1. aqueous-phase Ge–O bond scission by HF + H₃O⁺ in the GeO₂ model cluster GeCl₃-OGeH₃, explicit solvation by 3 extra waters, 1 molar etchant in preassociated form, associative channel: ωB97M-V/SMD//B3LYP-D4 (remark: this method missed its lab check) ΔE_el(separated reactants → reactant complex) -35.8 kJ mol⁻¹, ΔE_elec of TS1 (Ge–F formation, H transfer) vs. separated reactants -24.0 kJ mol⁻¹, electronic energy change from the separated reactants to the first intermediate (adduct) -41.5 kJ mol⁻¹, electronic energy of the second transition state (hydrogen transfer) with respect to the isolated reactants -33.2 kJ mol⁻¹, electronic energy of the second reaction intermediate (adduct) measured from the reactants at infinite separation -39.7 kJ mol⁻¹, electronic energy of the third transition state relative to the separated reactants (Ge-O forms and H transfer) -32.4 kJ/mol
2. Si–O bond scission by the HF₂⁻ ion in water for the SiH₂(OH)–OSiH₃ cluster model of hydrogen silsesquioxane (HSQ), associative attack at 1 molar etchant, with 3 more water molecules included explicitly: ωB97M-V/SMD//B3LYP-D4 (remark: this method missed its lab check) ΔE_el(separated reactants → reactant complex) -39.7 kJ mol⁻¹, electronic energy of the Si–F bond-forming first transition state with respect to the separated reactants -21.1 kJ mol⁻¹, electronic energy ΔE of the addition intermediate referenced to the free reactants -35.9 kJ mol⁻¹, E_elec(PC) rel. to isolated reactants -67.2 kJ mol⁻¹
3. wet-etch step in which aqueous HCl breaks the Ge-O bond of Ge(GeH₃)₃-OH (a cluster representing germanium), 3 extra explicit H2O, [preassociated etchant] = 1 M, direct route, no adduct: ωB97M-V/SMD//B3LYP-D4 (remark: this method missed its lab check) ΔE_el(separated reactants → reactant complex) -54.4 kJ mol⁻¹, electronic energy of the transition state relative to the separated reactants (Ge-Cl forms, Ge-O breaks and 2 H transfers) -30.6 kJ/mol, E_elec(PC) rel. to isolated reactants -73.0 kJ mol⁻¹
4. reaction of HF with Si(OH)₃–SnH₃ (model compound for SiGeSn) that cleaves the Si–Sn linkage in aqueous solution, associative attack at 1 molar etchant, with 3 more water molecules included explicitly: ωB97M-V/SMD//B3LYP-D4 (remark: this method missed its lab check) ΔE_el(separated reactants → reactant complex) -38.7 kJ mol⁻¹, ΔE_elec of TS1 (Si–F formation, H transfer) vs. separated reactants -7.1 kJ mol⁻¹, electronic energy change from the separated reactants to the first intermediate (adduct) -32.6 kJ mol⁻¹, electronic energy change from the isolated reactants to transition state 2 (Si-Sn bond dissociation) -18.3 kJ mol⁻¹, electronic energy of the post-cleavage intermediate Int2 (new ligand on the central atom) relative to the separated-reactant asymptote -56.9 kJ mol⁻¹, electronic energy of the third transition state (hydrogen transfer) with respect to the separated reactants -39.6 kJ mol⁻¹
5. the aqueous cleavage of the Si-Si bond of Si(SiH3)2(OH)-SiH3 (a cluster model of silicon) by HF with H3O⁺, 3 further explicit waters, etchant at 1 mol/L, its parts already together, associative path: ωB97M-V/SMD//B3LYP-D4 (remark: this method missed its lab check) ΔE_el(separated reactants → reactant complex) -34.6 kJ mol⁻¹, TS1 electronic energy relative to infinitely separated reactants (Si-F bond forming, 3 H transfers) 15.8 kJ mol⁻¹, electronic energy ΔE of the addition intermediate referenced to the free reactants 9.6 kJ mol⁻¹, electronic energy of the second transition state relative to the separated reactants (Si-Si breaks and 2 H transfers) 51.1 kJ/mol
6. scission of the Si-N bond of Si(OH)₃-NHSi(OH)₃ (a Si3N4 model cluster) by OH⁻ in aqueous solution, associative attack at 1 molar etchant, with 3 more water molecules included explicitly: ωB97M-V/SMD//B3LYP-D4 (remark: this method missed its lab check) ΔE_el(separated reactants → reactant complex) -103.1 kJ mol⁻¹, ΔE_elec of TS1 (Si–O formation, H transfer) vs. separated reactants -64.1 kJ mol⁻¹, electronic energy change from the separated reactants to the first intermediate (adduct) -94.1 kJ mol⁻¹, electronic energy of the second transition state (hydrogen transfer) with respect to the isolated reactants -50.6 kJ mol⁻¹, electronic energy of the second reaction intermediate (adduct) measured from the reactants at infinite separation -101.9 kJ mol⁻¹, electronic energy of the third saddle point (Si-N breaking) relative to the separated-reactant limit -95.8 kJ mol⁻¹
7. breaking of the Ge–Si bond in the SiGe model compound Ge(SiH₃)(OH)₂-SiH₃ by the HO₂⁻ ion (its O–O bond remaining unbroken) under aqueous conditions, associative attack at 1 molar etchant, with 3 more water molecules included explicitly: ωB97M-V/SMD//B3LYP-D4 (remark: this method missed its lab check) ΔE_el(separated reactants → reactant complex) -53.9 kJ mol⁻¹, electronic energy ΔE of the addition intermediate referenced to the free reactants -57.9 kJ mol⁻¹, electronic energy of TS2 (Ge-Si bond cleavage and H transfer) relative to the separated reactants 46.4 kJ mol⁻¹, E_elec(PC) rel. to isolated reactants -62.8 kJ mol⁻¹
8. reaction of H₃PO₄ with Ga(OH)₂(H₂O)–NH₂ (model compound for GaN) that cleaves the Ga–N linkage in aqueous solution, explicit solvation by 3 further H2O, 1 mol dm⁻³ etchant, mechanism in which the metal first coordinates the new ligand: ωB97M-V/SMD//B3LYP-D4 (remark: this method missed its lab check; includes the metal's uptake of water; the metal may hold too few waters) ΔE_el(separated reactants → reactant complex) -72.2 kJ mol⁻¹, TS1 electronic energy relative to infinitely separated reactants (Ga-O bond forming, 2 H transfers) -53.5 kJ mol⁻¹, electronic energy of the pre-cleavage intermediate bearing a new non-water ligand on the metal, referenced to the free reactants -99.3 kJ mol⁻¹, electronic energy change from the isolated reactants to transition state 2 (Ga-N bond dissociation) -45.7 kJ mol⁻¹, E_elec(PC) rel. to isolated reactants -101.9 kJ mol⁻¹
9. the aqueous cleavage of the Si-H bond of Si(SiH3)(NH2)(OH)-H (a cluster model of silicon with nitrogen) by F⁻, 3 further explicit waters, etchant at 1 mol/L, associative path: ωB97M-V/SMD//B3LYP-D4 (remark: this method missed its lab check) ΔE_el(separated reactants → reactant complex) -45.6 kJ mol⁻¹, electronic energy of the Si–F bond-forming first transition state with respect to the separated reactants 0.1 kJ mol⁻¹, electronic energy change from the separated reactants to the first intermediate (adduct) -45.6 kJ mol⁻¹, electronic energy of the second transition state (hydrogen transfer) with respect to the isolated reactants -13.8 kJ mol⁻¹, electronic energy of the second reaction intermediate (adduct) measured from the reactants at infinite separation -42.0 kJ mol⁻¹, electronic energy of the third transition state (formation of the Si–O bond) with respect to the isolated reactants -10.3 kJ mol⁻¹
10. aqueous-phase Si–O bond scission in the SiO₂ cluster model Si(OSiH₃)₃-OH by HO₂⁻ without O–O cleavage in the anion, associative attack at 1 molar etchant, with 3 more water molecules included explicitly: ωB97M-V/SMD//B3LYP-D4 (remark: this method missed its lab check) ΔE_el(separated reactants → reactant complex) -82.8 kJ mol⁻¹, electronic energy of the Si–O bond-forming first transition state with respect to the separated reactants -59.7 kJ mol⁻¹, electronic energy ΔE of the addition intermediate referenced to the free reactants -79.5 kJ mol⁻¹, electronic energy of TS2 (Si-O bond cleavage and H transfer) relative to the separated reactants -11.3 kJ mol⁻¹, E_elec(PC) rel. to isolated reactants -74.7 kJ mol⁻¹
11. H₂SO₄-assisted hydrolysis of the Si–O bond in the SiO₂ cluster model Si(OH)₂F-OSiH₃ in aqueous solution, explicit solvation by 3 extra waters, 1 molar etchant in preassociated form, associative channel: ωB97M-V/SMD//B3LYP-D4 (remark: this method missed its lab check) ΔE_el(separated reactants → reactant complex) -49.6 kJ mol⁻¹, electronic energy of the Si–O bond-forming first transition state with respect to the separated reactants -14.5 kJ mol⁻¹, electronic energy change from the separated reactants to the first intermediate (adduct) -28.5 kJ mol⁻¹, electronic energy of the second transition state (hydrogen transfer) with respect to the isolated reactants -7.7 kJ mol⁻¹, electronic energy of the second reaction intermediate (adduct) measured from the reactants at infinite separation -16.2 kJ mol⁻¹, electronic energy of the third transition state (hydrogen transfer) with respect to the separated reactants -8.3 kJ mol⁻¹
12. reaction of HBr with In(OH)₂(H₂O)–SbH₂ (model compound for InSb) that cleaves the In–Sb linkage in aqueous solution, 3 extra explicit H2O, [preassociated etchant] = 1 M, direct route, no adduct: ωB97M-V/SMD//B3LYP-D4 (remark: this method missed its lab check; includes the metal's uptake of water; the metal may hold too few waters) ΔE_el(separated reactants → reactant complex) -128.3 kJ mol⁻¹, electronic energy of the first transition state relative to the separated reactants (H transfer) 25.7 kJ/mol, electronic energy of the intermediate relative to the separated reactants (with the bond whole and no new group other than water on the metal) -29.3 kJ/mol, electronic energy of the second transition state relative to the separated reactants (In-Br forms and In-Sb breaks) -8.7 kJ/mol, E_elec(PC) rel. to isolated reactants -52.1 kJ mol⁻¹
13. nucleophilic cleavage of the Si–O bond of Si(OH)₃–OZr(OH)₃, a molecular model of zirconium silicate, by the F⁻ ion in water, associative attack at 1 molar etchant, with 3 more water molecules included explicitly: ωB97M-V/SMD//B3LYP-D4 (remark: this method missed its lab check; includes the metal's uptake of water; the metal may hold too few waters; forms with a further bridge, which can be much lower, were left out) ΔE_el(separated reactants → reactant complex) -134.2 kJ mol⁻¹, electronic energy of the Si–F bond-forming first transition state with respect to the separated reactants -77.8 kJ mol⁻¹, electronic energy ΔE of the addition intermediate referenced to the free reactants -106.9 kJ mol⁻¹, electronic energy change from the isolated reactants to transition state 2 (Si-O bond dissociation) -86.4 kJ mol⁻¹, E_elec(PC) rel. to isolated reactants -100.5 kJ mol⁻¹
14. aqueous cleavage of the Si-O bond of Si(OH)3-OCH3 (a cluster model of deposited SiO2) by acid hydrolysis with H3O⁺, associative attack at 1 molar etchant, with 3 more water molecules included explicitly: ωB97M-V/SMD//B3LYP-D4 (remark: this method missed its lab check; probably too high, as the hydronium must stay beside the bond) ΔE_el(separated reactants → reactant complex) -43.5 kJ mol⁻¹, ΔE_elec of TS1 (Si–O formation, H transfer) vs. separated reactants -3.0 kJ mol⁻¹, electronic energy ΔE of the addition intermediate referenced to the free reactants -12.0 kJ mol⁻¹, electronic energy of TS2 (Si-O bond cleavage and H transfer) relative to the separated reactants -3.3 kJ mol⁻¹, E_elec(PC) rel. to isolated reactants -45.0 kJ mol⁻¹
15. In-P bond oxidation in an aqueous medium with H₂O₂ as the oxidizing agent (InP represented by an InCl₂(H₂O)-PH₂ cluster), 1 M etchant, +3 explicit H2O, multi-step oxidation: ωB97M-V/SMD//B3LYP-D4 (remark: this method missed its lab check; includes the metal's uptake of water; the metal may hold too few waters) ΔE_el(separated reactants → reactant complex) -48.9 kJ mol⁻¹, electronic energy of the first transition state relative to the separated reactants (H transfer) 38.1 kJ/mol, electronic energy of the first intermediate relative to the separated reactants (with the bond whole and no new group other than water on the metal) -27.2 kJ/mol, electronic energy of the second transition state relative to the separated reactants (In-O forms and H transfer) 29.0 kJ/mol, E_el(INT2) − E_el(separated reactants) with the bond intact and a new non-H2O ligand on the metal -33.5 kJ mol⁻¹, E_elec(PC) rel. to isolated reactants -395.6 kJ mol⁻¹
16. hydrolytic cleavage of the Si-Si bond of SiH(SiH₃)(OH)-SiH₃ in liquid water (cluster model for Si), 3 additional explicit water molecules, pure water, associative mechanism: ωB97M-V/SMD//B3LYP-D4 (remark: this method missed its lab check) ΔE_el(separated reactants → reactant complex) -33.3 kJ mol⁻¹, TS1 electronic energy relative to infinitely separated reactants (Si-O bond forming, 2 H transfers) 45.6 kJ mol⁻¹, electronic energy change from the separated reactants to the first intermediate (adduct) 38.3 kJ mol⁻¹, electronic energy of TS2 (Si–Si bond cleavage) relative to separated reactants 53.7 kJ mol⁻¹, electronic energy of the post-cleavage intermediate Int2 (new ligand on the central atom) relative to the separated-reactant asymptote 43.0 kJ mol⁻¹, electronic energy of the third transition state (hydrogen transfer) with respect to the separated reactants 54.1 kJ mol⁻¹
17. H₂F₃⁻-mediated Si–O bond scission in the SiO₂ model cluster Si(OH)₃-OSi(OH)₃ in water, associative attack at 1 molar etchant, with 3 more water molecules included explicitly: ωB97M-V/SMD//B3LYP-D4 (remark: this method missed its lab check) ΔE_el(separated reactants → reactant complex) -84.4 kJ mol⁻¹, electronic energy of the Si–F bond-forming first transition state with respect to the separated reactants -44.0 kJ mol⁻¹, electronic energy ΔE of the addition intermediate referenced to the free reactants -65.2 kJ mol⁻¹, electronic energy of TS2 (Si-O bond cleavage and H transfer) relative to the separated reactants -51.1 kJ mol⁻¹, E_elec(PC) rel. to isolated reactants -95.2 kJ mol⁻¹
18. oxidation of Si(GeH₃)(OH)₂–GeH₃ (SiGe model cluster) at the Si–Ge bond by CH3COOOH(aq), 1 M etchant, +3 explicit H2O, multi-step oxidation: ωB97M-V/SMD//B3LYP-D4 (remark: this method missed its lab check) ΔE_el(separated reactants → reactant complex) -48.3 kJ mol⁻¹, TS1 electronic energy relative to infinitely separated reactants (Si-O bond forming, 2 H transfers) 12.5 kJ mol⁻¹, electronic energy ΔE of the addition intermediate referenced to the free reactants 2.4 kJ mol⁻¹, electronic energy of the second transition state relative to the separated reactants (Ge-O forms, Si-Ge breaks and O-O breaks) 7.3 kJ/mol, E_elec(PC) rel. to isolated reactants -528.0 kJ mol⁻¹
19. aqueous-phase Si–O bond scission by HF + H₃O⁺ in the SiO₂ model cluster SiF₃-OSi(OH)F₂, explicit solvation by 3 extra waters, 1 molar etchant in preassociated form, associative channel: ωB97M-V/SMD//B3LYP-D4 (remark: this method missed its lab check) ΔE_el(separated reactants → reactant complex) -41.0 kJ mol⁻¹, electronic energy of the Si–F bond-forming first transition state with respect to the separated reactants -35.3 kJ mol⁻¹, electronic energy change from the separated reactants to the first intermediate (adduct) -70.1 kJ mol⁻¹, electronic energy of TS2 (Si–O bond formation) relative to separated reactants -50.6 kJ mol⁻¹, electronic energy of the second reaction intermediate (adduct) measured from the reactants at infinite separation -66.3 kJ mol⁻¹, electronic energy of the third transition state (hydrogen transfer) with respect to the separated reactants -55.4 kJ mol⁻¹
20. F⁻-induced Ti–O bond scission in the TiO₂ model cluster Ti(OH)₂F-OTi(OH)₃ in water, explicit solvation by 3 further H2O, 1 mol dm⁻³ etchant, mechanism in which the metal first coordinates the new ligand: ωB97M-V/SMD//B3LYP-D4 (remark: this method missed its lab check; includes the metal's uptake of water; the metal may hold too few waters; forms with a further bridge, which can be much lower, were left out) ΔE_el(separated reactants → reactant complex) -79.4 kJ mol⁻¹, electronic energy of the Ti–F bond-forming first transition state with respect to the separated reactants -73.8 kJ mol⁻¹, electronic energy of INT1 (scissile bond intact, new group other than water bound to the metal) relative to the isolated reactants -129.2 kJ mol⁻¹, electronic energy of the second transition state (hydrogen transfer) with respect to the isolated reactants -77.6 kJ mol⁻¹, E_el(INT2) − E_el(separated reactants) with the bond intact and a new non-H2O ligand on the metal -104.2 kJ mol⁻¹, electronic energy of the third saddle point (Ti-O breaking) relative to the separated-reactant limit -75.6 kJ mol⁻¹
21. aqueous cleavage of the Si-C bond of Si(OH)3-CH2OH (a cluster model of a low-k film, as made or after a plasma) by OH⁻, associative attack at 1 molar etchant, with 3 more water molecules included explicitly: ωB97M-V/SMD//B3LYP-D4 (remark: this method missed its lab check) ΔE_el(separated reactants → reactant complex) -88.7 kJ mol⁻¹, electronic energy of the Si–O bond-forming first transition state with respect to the separated reactants -42.8 kJ mol⁻¹, electronic energy ΔE of the addition intermediate referenced to the free reactants -80.6 kJ mol⁻¹, electronic energy of TS2 (Si-C bond cleavage and H transfer) relative to the separated reactants 25.5 kJ mol⁻¹, E_elec(PC) rel. to isolated reactants -196.7 kJ mol⁻¹
22. neutral Sc–O bond hydrolysis in ScF₂(H₂O)–OSc(OH)₂(H₂O) (Sc₂O₃ cluster model) in water, 3 extra explicit H2O, pure water, hydrolysis reaction: ωB97M-V/SMD//B3LYP-D4 (remark: this method missed its lab check; includes the metal's uptake of water; the metal may hold too few waters; forms with a further bridge, which can be much lower, were left out) ΔE_el(separated reactants → reactant complex) -148.1 kJ mol⁻¹, electronic energy of the Sc–O bond-breaking TS with respect to the isolated reactants -95.5 kJ mol⁻¹, E_elec(PC) rel. to isolated reactants -108.9 kJ mol⁻¹
23. hydrolytic Si–N scission by the acid H₃O⁺(aq) in a Si(NH₂)₂F-NHSiH₃ cluster representing silicon nitride, no further explicit waters, etchant at 1 mol/L, associative path: ωB97M-V/SMD//B3LYP-D4 (remark: this method missed its lab check; with so few waters the separated reactants lie too high, so the etchant seems too reactive) ΔE_el(separated reactants → reactant complex) -108.0 kJ mol⁻¹, ΔE_elec of TS1 (Si–O formation, H transfer) vs. separated reactants -52.3 kJ mol⁻¹, electronic energy change from the separated reactants to the first intermediate (adduct) -196.9 kJ mol⁻¹, electronic energy of the second transition state (hydrogen transfer) with respect to the isolated reactants -50.1 kJ mol⁻¹, electronic energy of the second reaction intermediate (adduct) measured from the reactants at infinite separation -174.8 kJ mol⁻¹, electronic energy of the third saddle point (Si-N breaking) relative to the separated-reactant limit -121.5 kJ mol⁻¹
24. the aqueous cleavage of the Si-H bond of Si(OSiH3)(SiH3)(OH)-H (a cluster model of silicon with oxygen) by water, 3 further explicit waters, in pure water, associative path: ωB97M-V/SMD//B3LYP-D4 (remark: this method missed its lab check) ΔE_el(separated reactants → reactant complex) -34.7 kJ mol⁻¹, TS1 electronic energy relative to infinitely separated reactants (Si-O bond forming, 2 H transfers) 33.9 kJ mol⁻¹, electronic energy ΔE of the addition intermediate referenced to the free reactants 25.1 kJ mol⁻¹, E_elec of the Si–H cleavage/H-transfer transition state TS2 relative to the sum of the isolated reactant energies 47.9 kJ mol⁻¹, E_elec(PC) rel. to isolated reactants -97.2 kJ mol⁻¹